DFT results

Within r2SCAN, Ta4GaTe3SeS4 (space group R3m, #160) is found to have a crystal density of 7.396 g/cm3, a mean nearest-neighbour (NN) spacing of 2.446 Å, an a-axis length of 7.624 Å, a unit-cell edge length c of 18.51 Å, an average nearest-neighbor distance for tellurium atoms of 2.563 Å and an average nearest-neighbor distance for selenium atoms of 2.403 Å.

Within mTASK, RaCd2P2 (space group I4/mmm) is found to have a hole effective mass (harmonic mean over directions) of 0.282 m_e.

A neutral O vacancy (V_O) in Ba2YbReO6 (space group Fm-3m, #225) (supercell size: 40 atoms, reference: pure elements) was studied in rev-vdW-DF2 (remark: doubtful: it includes the strain energy of another functional's geometry), where its E_form equals 5.96 eV.

Within HISS, a two-dimensional structure of Ge2STe (space group Pmc21, #26) (4L) (remark: doubtful) is found to have an electron affinity (EA) of 3.34 eV.

Within SevenNet-l3i5 (machine-learned potential), HfZr3NbN5 (space group Imm2) is found to have a mean atomic volume of 11.9 Å3/atom.

IrAsTe (space group P213, #198) was studied in BEEF-vdW, where its theoretical width of the largest electronic gap close to E_F equals 0.931 eV and its theoretical energy gap between occupied and unoccupied states equals 0.931 eV.

Within r2SCAN-L, LaNpAu4Ge4 (space group Cmmm, #65) (remark: doubtful: it includes the strain energy of another functional's geometry) is found to have an enthalpy of mixing ΔH_mix from the I4/mmm end members NpAu2Ge2 and LaAu2Ge2 of 236.0 meV/atom.

Within r2SCAN, Fe2PdCo6 (space group C2/m, #12) is found to have a theoretical bandgap energy of 0.00 eV.

Within vdW-DF, the Ru2CuO6 (100) surface (space group P42/mnm, #136) (4.5 Å thick film) is found to have a work function of 6.18 eV.

Within DD-r2SCANH, a neutral Sn vacancy in SrPbSn2O6 (space group Imm2) (30-atom cell) is found to have a theoretical energy gap between occupied and unoccupied states of 1.708 eV.

the AgAl (001) surface (space group Fd-3m, #227) (8.0 Å thick film) was studied in MS-PBEl, where its N(E) within ~0.2 eV of E_F equals 0.454 states/eV per atom.

Within PBEsol, neutral Se on the S site (Se_S) in Zn4SSe3 (space group I-42m, #121) (supercell size: 32 atoms, reference: pure elements) is found to have an E_form of 0.30 eV.